{"formula": "2H-silicon carbide", "sg": "P6_3mc, hexagonal", "case": "+0.75% biaxial strain parallel to (0001)", "xc": "PBEsol", "lowest optical phonon frequency at Γ (imaginary shown as negative) [cm-1]": 253.7}